DFT results

Within r²SCAN, PtV2C in P63/mmc is found to have a plasma frequency of 5.00 eV, a √⟨v_F²⟩ of 4.51 ×10⁵ m/s, a ρ0λ product of 9.26 ×10⁻¹⁶ Ω m², a lowest Drude plasma frequency of 3.37 eV, a Drude plasma energy (maximum over directions) of 5.65 eV and a ρλ product along the best axis of 7.28 ×10⁻¹⁶ Ω m².
Within r²SCAN, Al3IrZr2 in P63/mmc is found to have a plasma frequency of 3.00 eV, a √⟨v_F²⟩ of 3.45 ×10⁵ m/s, a ρ0λ product of 21.5 ×10⁻¹⁶ Ω m², a lowest Drude plasma frequency of 2.10 eV, a Drude plasma energy (maximum over directions) of 4.27 eV and a ρλ product along the best axis of 12.0 ×10⁻¹⁶ Ω m².
ScHfCo2 in Fm-3m was studied in r²SCAN, where its plasma frequency equals 4.92 eV, its √⟨v_F²⟩ equals 6.29 ×10⁵ m/s, its ρ0λ product equals 13.0 ×10⁻¹⁶ Ω m² and its spin polarization of the current equals 73 %.
Within r²SCAN, Ga3Pd4La2Sb in P-4m2 is found to have a plasma frequency of 3.78 eV, a √⟨v_F²⟩ of 4.27 ×10⁵ m/s, a ρ0λ product of 16.6 ×10⁻¹⁶ Ω m², a lowest Drude plasma frequency of 2.21 eV, a Drude plasma energy (maximum over directions) of 4.35 eV and a ρλ product along the best axis of 12.4 ×10⁻¹⁶ Ω m².
TiAgAuIn in I-4m2 was studied in r²SCAN, where its plasma frequency equals 3.48 eV, its √⟨v_F²⟩ equals 4.40 ×10⁵ m/s, its ρ0λ product equals 19.0 ×10⁻¹⁶ Ω m², its lowest Drude plasma frequency equals 2.58 eV, its Drude plasma energy (maximum over directions) equals 3.85 eV and its ρλ product along the best axis equals 15.4 ×10⁻¹⁶ Ω m².
InAuAgHf in F-43m was studied in r²SCAN, where its plasma frequency equals 5.31 eV, its √⟨v_F²⟩ equals 8.22 ×10⁵ m/s and its ρ0λ product equals 14.4 ×10⁻¹⁶ Ω m².
ScTi2Ir2 in Cmcm was studied in r²SCAN, where its plasma frequency equals 3.65 eV, its √⟨v_F²⟩ equals 3.81 ×10⁵ m/s, its ρ0λ product equals 15.2 ×10⁻¹⁶ Ω m², its lowest Drude plasma frequency equals 2.05 eV, its Drude plasma energy (maximum over directions) equals 5.14 eV and its ρλ product along the best axis equals 8.12 ×10⁻¹⁶ Ω m².
Within r²SCAN, CuCo3 in R-3m is found to have a plasma frequency of 7.11 eV, a √⟨v_F²⟩ of 5.48 ×10⁵ m/s, a ρ0λ product of 6.92 ×10⁻¹⁶ Ω m², a lowest Drude plasma frequency of 6.46 eV, a Drude plasma energy (maximum over directions) of 7.42 eV and a ρλ product along the best axis of 6.09 ×10⁻¹⁶ Ω m².